DFT results

Calculations on the band of the Si-O stretch of OH bonded to Si (mixed with the motion of the slab's own bonds; 3 modes per cell) at the reacting site after the step O-H* + HfI4 → O-HfI3* + HI on Q³ α-cristobalite SiO2(101) surface (4.9 SiOH nm⁻²) (1.6 nm² cell) with rev-vdW-DF2 (remark: not checked against measurements; the product may have lower forms) yield an IR intensity per cell from the dynamic dipole normal to the surface of 25 km/mol.